DFT results

AgCu2F8La in I-4, no. 82 was studied in r2SCAN+U, where its number of 3d electrons per copper atom in filled states equals 9.1, its copper 3d band centre (filled states only, valence band top at zero) equals -3.96 eV, its number of 2p electrons per fluorine atom in filled states equals 5.6 and its fluorine 2p band centre (filled states only, valence band top at zero) equals -3.77 eV. Within r2SCAN+rVV10, Ag2Br8NaPt in P2/m, no. 10 is found to have a number of 4d electrons per silver atom in filled states of 9.8, an occupied Ag 4d band center relative to the Fermi level of -2.77 eV, a number of 5d electrons per platinum atom in filled states of 8.3, an occupied Pt 5d band center relative to the Fermi level of -4.12 eV, a number of 4p electrons per bromine atom in filled states of 5.3 and an occupied Br 4p band center relative to the Fermi level of -2.44 eV. Within r2SCAN meta-GGA, BCuLaN in P4/nmm, no. 129 is found to have a number of 2p electrons per boron atom in filled states of 2.2, an occupied B 2p band center relative to the Fermi level of -3.97 eV, a number of 2p electrons per nitrogen atom in filled states of 3.9 and an occupied N 2p band center relative to the Fermi level of -4.28 eV. Within r2SCAN+U, Cd2FeO8P2 in P-1, no. 2 is found to have a number of 4d electrons per cadmium atom in filled states of 9.9, a cadmium 4d band centre (filled states only, valence band top at zero) of -7.20 eV, a number of 3d electrons per iron atom in filled states of 6.1, an iron 3d band centre (filled states only, valence band top at zero) of -3.37 eV, a number of 3p electrons per phosphorus atom in filled states of 1.0 and a phosphorus 3p band centre (filled states only, valence band top at zero) of -6.08 eV. Within r2SCAN meta-GGA, KHo(CO3)2 in C2/c is found to have a number of 2p electrons per oxygen atom in filled states of 4.8 and an oxygen 2p band centre (filled states only, valence band top at zero) of -3.12 eV. Bi2CoLa5 in Pbam, no. 55 was studied in r2SCAN+rVV10, where its number of 6s electrons per bismuth atom in filled states equals 1.6, its occupied Bi 6s band center relative to the Fermi level equals -10.91 eV, its number of 6p electrons per bismuth atom in filled states equals 3.6 and its occupied Bi 6p band center relative to the Fermi level equals -2.50 eV. AlO4Ru in P21/c, no. 14 was studied in r2SCAN meta-GGA, where its number of 3p electrons per aluminum atom in filled states equals 0.6, its aluminum 3p band centre (filled states only, valence band top at zero) equals -4.84 eV, its number of 4d electrons per ruthenium atom in filled states equals 5.6, its ruthenium 4d band centre (filled states only, valence band top at zero) equals -4.41 eV, its number of 2p electrons per oxygen atom in filled states equals 4.9 and its oxygen 2p band centre (filled states only, valence band top at zero) equals -3.67 eV. Ba2InZn2 in Immm, no. 71 was studied in r2SCAN meta-GGA, where its number of 5p electrons per indium atom in filled states equals 3.7 and its occupied In 5p band center relative to the Fermi level equals -1.85 eV. Within r2SCAN meta-GGA, ClNbO8Pb2Se2 in P21, no. 4 is found to have a number of 6s electrons per lead atom in filled states of 1.9, a lead 6s band centre (filled states only, valence band top at zero) of -5.35 eV, a number of 6p electrons per lead atom in filled states of 0.9, a lead 6p band centre (filled states only, valence band top at zero) of -2.79 eV, a number of 4d electrons per niobium atom in filled states of 2.6 and a niobium 4d band centre (filled states only, valence band top at zero) of -3.73 eV. Ni4Y3Zn7 in C2/m, no. 12 was studied in r2SCAN meta-GGA, where its number of 4d electrons per yttrium atom in filled states equals 2.6, its occupied Y 4d band center relative to the Fermi level equals -2.40 eV, its number of 3d electrons per nickel atom in filled states equals 9.0, its occupied Ni 3d band center relative to the Fermi level equals -1.73 eV, its number of 3d electrons per zinc atom in filled states equals 9.9 and its occupied Zn 3d band center relative to the Fermi level equals -7.38 eV. Within r2SCAN meta-GGA, Ni6Zn6Zr in Immm, no. 71 is found to have a number of 4d electrons per zirconium atom in filled states of 3.4, an occupied Zr 4d band center relative to the Fermi level of -2.51 eV, a number of 3d electrons per nickel atom in filled states of 9.0, an occupied Ni 3d band center relative to the Fermi level of -1.87 eV, a number of 3d electrons per zinc atom in filled states of 10 and an occupied Zn 3d band center relative to the Fermi level of -7.41 eV. Ag5Au5Ga2 in C2/m, no. 12 was studied in r2SCAN meta-GGA, where its number of 4d electrons per silver atom in filled states equals 9.9, its occupied Ag 4d band center relative to the Fermi level equals -4.69 eV, its number of 5d electrons per gold atom in filled states equals 9.7, its occupied Au 5d band center relative to the Fermi level equals -4.74 eV, its number of 4s electrons per gallium atom in filled states equals 1.4 and its occupied Ga 4s band center relative to the Fermi level equals -6.73 eV.